Within r2SCAN+rVV10, CdGaSbS (Pmn21) is found to have a magnetic moment per atom of 0.00 μB per atom.
cubic HfNi4Au (F-43m, No. 216) was studied in DFT (PBEsol), where its magnetic moment per atom equals 0.00 μB per atom.